Calculated properties

Lu on Hf's site in monoclinic HfO2 [P21/c] (charge +1, spin 1, about C1 symmetry, nucleus: O with 3 Hf at 2.05 to 2.15 Å, 2.66 Å from the atom with the most spin) was studied in HSE06 (remark: a lower, rearranged state exists; the sign means little, as η is near 1), where its oxygen-17 quadrupole coupling constant (QCC) equals -1.00 MHz and its electric field gradient asymmetry parameter equals 0.91.
Within r2SCAN, a Zn atom (bonded to 5 O; 3.02 Å from the defect) at an O vacancy holding one H (charge -1; as H on metal; the missing O was bonded to 1 In, 1 Ga and 2 Zn; nearest metals Ga at 1.8 Å, Zn at 1.8 Å, In at 2.4 Å, Zn at 2.4 Å and Ga at 2.6 Å) in amorphous In-Ga-Zn oxide (In:Ga:Zn = 3:2:1) (remark: such values missed their lab check; a learned potential made the glass; it may ionize in a larger cell; metals trap two of the electrons, and in HSE06 such forms are almost never as stable as charge +1) is found to have a ⁶⁷Zn quadrupole coupling C_Q (eQV_zz/h) of -8.5 MHz and a quadrupolar asymmetry parameter η_Q of 0.75.
a reconstructed hydroxylated tetragonal SrTiO3(001), SrO-terminated, with OH bridging two Sr and lattice OH, after adsorbing 1.7 HF per nm² (A = 1.21 nm² per surface cell) was studied in r²SCAN+rVV10 (remark: from a provisional projection), where its mean ICOHP of the intact back bonds to Sr, Ti before the modification (surface O bonded to 1 H of the added atoms) equals -2.16 eV and its mean ICOHP of the intact back bonds to Sr, Ti after the modification (surface O bonded to 1 H of the added atoms) equals -1.28 eV.
Within r²SCAN+rVV10 with HSE06 band edges, the Sb_Se defect in tetragonal ordered Mg0.5Zn0.5Se [P-4m2, tetragonal] (atomically ordered alloy, each species in equilibrium with its pure elemental phase) (remark: not checked against measurements) is found to have a formation energy with the Fermi level at midgap of 3.14 eV and a most stable charge state with the Fermi level at midgap of 0.00 e.
Within harmonic transition-state theory on RPBE//rev-vdW-DF2, the reaction CH3OH* → CH3O* + H* on Ru(10-15) precovered with 0.6 cymene per nm² (1.69 nm² cell, cymene: p-cymene) (remark: the search may have missed a lower arrangement of the layer; any barrier to entering the layer is left out) is found to have a log10 of the probability of reaction per impinging gas molecule at 300 °C, provided the layer does not block it of -6.0.
the protonolysis reaction ZrF4(g) + H2O2(g) → Zr(OOH)F3(g) + HF(g) was studied in collision-limit rate theory on CCSD(T)//ωB97X-D3(BJ) (remark: the same calculation in ωB97M-V missed its lab check on rates; no saddle was found, and the real rate may be far lower), where its upper-bound log₁₀[k_∞(100 °C)/(cm³ molec⁻¹ s⁻¹)] equals -12.1, its upper-bound log₁₀[k_∞(200 °C)/(cm³ molec⁻¹ s⁻¹)] equals -11.5, its upper-bound log₁₀[k_∞(300 °C)/(cm³ molec⁻¹ s⁻¹)] equals -11.1 and its upper-bound log₁₀[k_∞(400 °C)/(cm³ molec⁻¹ s⁻¹)] equals -10.8.
Within r2SCAN, a Ga atom (bonded to 5 O; 3.53 Å from the defect) at an O vacancy (charge 0; the missing O was bonded to 2 In and 1 Ga; nearest metals In at 1.7 Å, Ga at 1.9 Å, In at 2.4 Å, In at 3.4 Å and In at 3.4 Å) in amorphous In-Ga oxide (In:Ga = 2:1) (remark: not checked against measurements; a learned potential made the glass; it may ionize in a larger cell; with the core hole its sign may differ) is found to have an initial-state Ga 1s core-level shift (CLS) from the mean Ga binding energy in the defect-free film of 0.10 eV and an initial-state Ga 1s core-level shift (CLS) from the same atom's binding energy in the pristine structure of 0.06 eV.
Within r²SCAN+rVV10//rev-vdW-DF2, the dissociation of adsorbed TaF into adsorbed Ta and F on the Si-terminated TaSi2(10-12) surface precovered with 3.9 Cl per nm² (lateral cell area: 1.53 nm²) (remark: the same calculation in rev-vdW-DF2 missed its lab check on clean surfaces' barriers; an adsorbed state may be short-lived) is found to have an E_a,rev (from separately adsorbed products) of 0.05 eV.
The band of the Ga-O stretch of OH bonded to Ga (one mode per cell) at the reacting site after the step O-SiH2(NHtBu)* + H2O → O-SiH2(OH)* + tBuNH2 (earlier: SiH2(NHtBu)2 binds at O-H and loses NHtBu as tBuNH2) on amorphous InGaZnO4 with 6.9 OH per nm² (1.2 nm² cell) was studied in r²SCAN+rVV10 (remark: one small patch, and a learned potential made the glass; the product may have lower forms), where its average length of the bonds undergoing the stretching vibration equals 1.822 Å and its Cartesian spring constant between the bonded atoms along the internuclear axis equals 16.6 eV/Å².
An F atom (bonded to 2 In of the surface; F-surface In 2.20 to 2.24 Å; one of 2 alike) of reacted NF3 (split into NO (with O from the slab, on O) and 3 × F (on In)) on bare bixbyite In2O3(111) (coverage 0.56 per nm²) was studied in HSE06 ΔSCF on r²SCAN+rVV10 geometries (remark: its lab check passed, but had no case like this; other products may be lower), where its BE(F 1s) relative to E_vac of the surface prior to adsorption (single-line experimental calibration) equals 688.83 eV.
The reaction Ga* + CO(g) → Ga(CO)* at a top Ga atom (originally bonded to 5 F) on GaF3(01-12), fivefold site (A = 2.01 nm² per surface cell) was studied in ωB97M-V//r²SCAN+rVV10 (remark: not checked against measurements), where its ΔE of ligand uptake equals -0.87 eV.
Within B2GP-PLYP-D3(BJ)//ωB97X-D3(BJ), the gas-phase dissociative ionization e⁻ + Ti(OMe)4(NHMe2) → Ti(OMe)4⁺ + HNMe2 + 2 e⁻ (remark: not checked against measurements) is found to have a 0 K thermochemical threshold energy of 9.46 eV.
gaseous GaH2 (name: gallium dihydride) was studied in binary-encounter-Bethe (BEB) theory on G0W0 levels//ωB97X-D3(BJ) (remark: not checked against measurements), where its total electron-impact ionization cross section at 8 eV equals 0.00174 Å², its total electron-impact ionization cross section at 10 eV equals 0.311 Å², its total electron-impact ionization cross section at 12 eV equals 0.675 Å², its total electron-impact ionization cross section at 15 eV equals 1.37 Å², its total electron-impact ionization cross section at 20 eV equals 2.46 Å² and its total electron-impact ionization cross section at 30 eV equals 3.68 Å².
a ferroelectric o-phase (Pca21) ZrO2 (001) layer between two grounded Mo (110) contacts (8 cation planes thick, bcc Mo strained to fit the film, abrupt single-domain model, polarization counted from cubic fluorite, with 1/2 O added for each outermost cation at its top interface, polarized toward the top interface) was studied in PBEsol with a finer k-mesh on r²SCAN+rVV10 geometries (remark: the same calculation in HSE06 missed its lab check), where its φ_Bn at the interface where P points from the electrode into the film equals 1.19 eV, its Schottky barrier for electrons Φ_Bn (P toward the contact) equals 1.17 eV, its hole SBH at the interface on the tail side of the polarization vector equals 2.66 eV and its hole injection barrier at the electrode to which the polarization points equals 2.67 eV.
The (Ga_Si + Ni_i) complex in Si (charge 0, spin 1/2, about Cs symmetry, nucleus: Ni with 5 Si at 2.31 to 2.36 Å and 1 Ga at 2.37 Å, part of the defect and with the most spin) was studied in PBEsol on HSE06 geometries, where its spin density integrated over the atom's Voronoi cell equals 0.152 electrons.
The reaction O-Ni(C5H5)* + H2S → O-Ni(SH)* + CpH (co-reactant's ligand exchange; following O-H* + NiCp2 → O-Ni(C5H5)* + CpH; the grafted Ni is bonded to one O of the surface) on α-cristobalite SiO2(101) with single silanols (one OH per surface Si) at 4.9 per nm² (lateral cell area of 1.63 nm²) was studied in rev-vdW-DF2//r²SCAN+rVV10 (remark: r2SCAN+rVV10 missed its lab check on barriers; a spin crossing wasn't calculated), where its transition-state energy relative to the adsorbed state equals 0.84 eV, its TS energy vs. separated reactants equals 0.11 eV, its reverse barrier from the adsorbed products equals 1.06 eV and its overall activation energy, largest rise from any state to a later one, with desorption included equals 1.68 eV.